Rh2Sn3S3 [No. 148] by hybrid DFT (HSE06) -> theoretical band gap 1.00 eV
kappa-phase Hf9Mo4Ni by DFT (r2SCAN) -> K0 148 GPa
RbK2VO4 [Pnma], (111) surface by DFT (r2SCAN) (remark: perhaps lowered by a distortion) -> surface energy 0.36 J m-2
TaNiAs [No. 62] by DFT (r2SCAN) -> atomic volume 14.0 Å³ per atom
FeNi2Si3 [No. 164] by DFT (r2SCAN) -> total magnetic moment per atom 0.00 Bohr magnetons per atom
Nd6O7Se2 [No. 164] by DFT (r2SCAN) -> shear modulus G 53 GPa, modulus of elasticity 138 GPa
NbRuSi2 [Pbam] by DFT (r2SCAN) -> density 7.26 g/cm^3, E_hull (compound itself excluded from the hull) 20 meV/atom, cohesive energy per atom 6.17 eV per atom, density of states at the Fermi level 0.49 per eV per atom
K3Cu3W2S7 (100) [No. 4] by DFT (r2SCAN) -> vacuum work function 3.96 eV
Zn2Mn3O8 [No. 166] by r2SCAN+U -> density 5.20 g/cm^3, E_hull (compound itself excluded from the hull) 85 meV/atom; vs expt.: Zn2Mn3O8 (ordered spinel): density 5.06 g/cm³ (X-ray density)
La2MgRe3 [No. 194] by DFT (r2SCAN) -> formation energy from the elements 0.08 eV per atom
In4HfRu(BO3)6 [No. 2] by DFT (r2SCAN) -> K0 179 GPa
Mn4Rh3Te4 [P-43m] by DFT (r2SCAN) -> formation energy from the elements -0.44 eV per atom